Calculated properties

Task: estimate the HSE06 hybrid DFT result for MgZnSnO4 in #91.
Answer: computed lowest direct bandgap 4.22 eV

Q: What does HSEsol give for Hg2Cd2ZnSe5 in #119?
A: The computed lowest direct bandgap is 0.70 eV, the computed Eg^SOC is 0.58 eV, the mass density is 6.69 g/cc and the formation energy with respect to competing phases is 11 meV per atom.

Task: estimate the r2SCANh result for Li7NbO6 in R3.
Answer: computed lowest direct bandgap 5.42 eV, mass density 3.11 g/cc and formation energy with respect to competing phases 40 meV per atom

Task: estimate the r2SCANh result for CaNb6O16 in Amm2.
Answer: computed lowest direct bandgap 3.76 eV, computed Eg^SOC 3.13 eV, mass density 4.90 g/cc and formation energy with respect to competing phases 23 meV per atom

Task: estimate the r2SCAN+U result for Ti4O5 in #87.
Answer: computed lowest direct bandgap 1.03 eV

Task: estimate the PBE0 result for CaY2BeO5 in #33.
Answer: computed lowest direct bandgap 6.52 eV, mass density 5.10 g/cc and formation energy with respect to competing phases 45 meV per atom

Task: estimate the HSE06 hybrid DFT result for NOBr in P21/c.
Answer: computed lowest direct bandgap 2.36 eV

Task: estimate the HSE06 hybrid DFT result for Ba2CdS3 in Pnma.
Answer: computed lowest direct bandgap 3.16 eV